[r2SCAN] PdRuSi4 (R-3m, No. 166), (11-20) surface plane, 4.0 Å thick (remark: doubtful: it includes the strain energy of another functional's geometry): surface formation energy = 1.17 J m-2
[PW91] cubic cadmium sulfide (F-43m, No. 216), (110) surface plane, 4.2 Å thick (remark: doubtful: it includes the strain energy of another functional's geometry): surface formation energy = 0.37 J m-2
[PBE] SrCd2As2 (P-3m1), (10-11) surface, 10.2 Å film (remark: doubtful: it includes the strain energy of another functional's geometry): surface formation energy = 0.36 J m-2
[Stillinger-Weber (force field)] CdHg4Se6Zn (Cm, No. 8), (010) surface plane, 6.4 Å thick: surface formation energy = 0.54 J m-2
[RPBE] C2CrTi (R-3m, No. 166), (11-20) surface plane, 4.4 Å thick (remark: doubtful: it includes the strain energy of another functional's geometry): surface formation energy = 2.69 J m-2
[MACE-MPA-0 (machine-learned potential)] ordered Mg0.5Zn0.5O (R-3m, No. 166), (11-20) surface plane, 7.4 Å thick: surface formation energy = 1.72 J m-2
[LDA] FeSi-type AlPt, (001) surface plane, 9.8 Å thick (remark: doubtful: it includes the strain energy of another functional's geometry): surface formation energy = 1.74 J m-2
[PBEsol] B2 cobalt aluminide, (110) surface plane, 8.0 Å thick: surface formation energy = 2.46 J m-2
[optB88-vdW] WMo (Cmmm), (010) surface, 18.0 Å film (remark: doubtful: it includes the strain energy of another functional's geometry): surface formation energy = 3.20 J m-2
[r²SCAN+rVV10] ordered PdSn0.5Ge0.5 (Pmn2_1, No. 31), (100) surface plane, 7.1 Å thick (remark: doubtful: it includes the strain energy of another functional's geometry): surface formation energy = 1.42 J m-2
[SevenNet-0 (machine-learned potential)] gadolinium dodecaboride (Fm-3m, No. 225), (001) surface plane, 11.2 Å thick: surface formation energy = 2.52 J m-2
[MACE-MPA-0+D3(BJ) (machine-learned potential)] rock-salt magnesium sulfide, (001) surface plane, 7.8 Å thick: surface formation energy = 0.72 J m-2
[PBEsol] BaPtZnGa (R3m), (11-20) surface, 4.4 Å film: surface formation energy = 0.83 J m-2
[vdW-DF-cx] CoB (Pnma), (001) surface, 7.8 Å film (remark: doubtful: it includes the strain energy of another functional's geometry): surface formation energy = 3.90 J m-2
[PBEsol] gamma′-AlCo3, (111) surface plane, 8.1 Å thick: surface formation energy = 2.05 J m-2
[PBEsol] CoPdSi2 (P2_1, No. 4), (100) surface plane, 13.9 Å thick (remark: doubtful: it includes the strain energy of another functional's geometry): surface formation energy = 1.16 J m-2